Ti₂TaNb₃ (P1̄) | GGA-PBEsol | min. optical phonon freq. at Γ (imag. as negative): 81.27 cm^-1
Sc₄GaGeC₂ (P6̄m2) | MACE-MPA-0 (machine-learned potential) | min. optical phonon freq. at Γ (imag. as negative): 66.06 cm^-1
AuGaSe₂ (P4₂/m) | SevenNet-0 (machine-learned potential) | min. optical phonon freq. at Γ (imag. as negative): 31.53 cm^-1
HfRuCoAl (F4̄3m) | GGA-PBEsol | min. optical phonon freq. at Γ (imag. as negative): 197.5 cm^-1
Ca3Ir2B (C2/c) | GGA-PBEsol | min. optical phonon freq. at Γ (imag. as negative): 40.49 cm^-1
Fe₃Co₃Pt₂Ni₂ (P4mm) | r²SCAN | min. optical phonon freq. at Γ (imag. as negative): 63.40 cm^-1
Pb₂CdS₃ (Cmcm) | GGA-PBEsol | min. optical phonon freq. at Γ (imag. as negative): -56.95 cm^-1
GaSiO₃ (P3̄1m) | GGA-PBEsol | min. optical phonon freq. at Γ (imag. as negative): 183.5 cm^-1 | mean high-frequency relative permittivity: 3.520 | directionally averaged long-wavelength refractive index: 1.876 | Δn (ne − no): 0.075